Calculated properties

At the PET-MAD-S 1.6 (machine-learned potential) level, Mg3Zn2 (P-3m1) shows a GH of 28.93 GPa, a VRH Young's modulus of 72.79 GPa, an elastic stiffness constant C11 of 86.82 GPa, an elastic stiffness constant C12 of 42.61 GPa, an elastic stiffness constant C13 of 18.72 GPa and an elastic stiffness constant C33 of 117.5 GPa.
At the PET-OMAD-S (machine-learned potential) level, tetragonal W4MoTa3 (P4/mmm, tetragonal) shows a GH of 78.07 GPa, a VRH Young's modulus of 211.6 GPa, an elastic stiffness constant C11 of 356.2 GPa, an elastic stiffness constant C12 of 191.0 GPa, an elastic stiffness constant C13 of 188.0 GPa and an elastic stiffness constant C33 of 349.6 GPa.
According to PET-OMat-S (machine-learned potential), Sn2Si5C (Cmm2) has a GH of 44.07 GPa, a VRH Young's modulus of 112.0 GPa, a Poisson's ratio νH in the Hill approximation of 0.271, an empirical Vickers hardness estimate of 6.654 GPa, a polycrystalline longitudinal sound velocity of 5.992 km/s and a polycrystalline transverse sound velocity of 3.361 km/s.
At the rigid-ion Morse (force field) level, orthorhombic Zn5CaO6 (C222, orthorhombic) shows a GH of 24.45 GPa, a VRH Young's modulus of 69.05 GPa, a Poisson's ratio νH in the Hill approximation of 0.412, a polycrystalline longitudinal sound velocity of 5.667 km/s, a polycrystalline transverse sound velocity of 2.190 km/s and an elastic-constant Debye temperature TD of 318.0 K.
According to PET-OMAD-S (machine-learned potential), hexagonal ordered Nb2Ge0.5Si0.5N (P-6m2, hexagonal) has a GH of 81.11 GPa, a VRH Young's modulus of 214.1 GPa, an elastic stiffness constant C11 of 257.8 GPa, an elastic stiffness constant C12 of 133.1 GPa, an elastic stiffness constant C13 of 185.3 GPa and an elastic stiffness constant C33 of 286.6 GPa.
At the rVV10 level, trigonal RuHfI6 (P-31m, trigonal) shows a GH of 9.78 GPa, a VRH Young's modulus of 24.65 GPa, an elastic stiffness constant C11 of 28.33 GPa, an elastic stiffness constant C12 of 7.89 GPa and an elastic stiffness constant C13 of 10.21 GPa.
At the SevenNet-l3i5 (machine-learned potential) level, monoclinic Au2BeI3Br (Cm, monoclinic) shows a GH of 3.54 GPa, a VRH Young's modulus of 9.09 GPa, a Poisson's ratio νH in the Hill approximation of 0.285, a polycrystalline longitudinal sound velocity of 1.465 km/s, a polycrystalline transverse sound velocity of 0.803 km/s and an elastic-constant Debye temperature TD of 79.77 K.
At the PBEsol level, zircon-type lutetium orthovanadate (I41/amd, tetragonal) shows a GH of 54.86 GPa, a VRH Young's modulus of 146.4 GPa, an elastic stiffness constant C11 of 268.6 GPa, an elastic stiffness constant C12 of 56.23 GPa, an elastic stiffness constant C13 of 92.94 GPa and an elastic stiffness constant C33 of 317.1 GPa.